DFT results

HfNb$_{2}$Al$_{2}$ (P4/mbm, no. 127), substitutional silicon impurity at the aluminum site (Si$_\text{Al}$), substituted fraction x = 1/12 / DFT-PBEsol / density of electronic states g(E) within roughly 0.4 eV on either side of the Fermi level 0.611 states/eV per atom
Ba$_{2}$Ga$_{3}$Si (Fmmm, no. 69), substitutional indium impurity at the silicon site (In$_\text{Si}$), substituted fraction x = 1/4 / DFT-PBEsol / density of electronic states g(E) within roughly 0.4 eV on either side of the Fermi level 0.556 states/eV per atom
Sc$_{3}$AuIn$_{2}$ (P4/mmm, no. 123), substitutional zinc impurity at the indium site (Zn$_\text{In}$), substituted fraction x = 1/8 / r2SCAN+SOC / density of electronic states g(E) within roughly 0.4 eV on either side of the Fermi level 0.739 states/eV per atom
HfPd$_{4}$In$_{3}$ (I4/mmm, no. 139), neutral antisite indium on the palladium sublattice (In$_\text{Pd}$), 32-atom simulation cell / DFT-PBEsol / density of electronic states g(E) within roughly 0.4 eV on either side of the Fermi level 0.349 states/eV per atom